DFT results

r2SCAN+U gives InVO3 (space group P-1) a heat of formation of -2.2 eV/atom. r2SCAN+rVV10 predicts that paramelaconite (Cu4O3) has a heat of formation of -0.7 eV/atom.